Computed values

Compound; Space group; Theory; Result
Fe3NiSi; P213; r²SCAN; bulk modulus K 186 GPa
Sc2Fe3Ir; P63/mmc; r²SCAN; net magnetization 1.06 μ_B/atom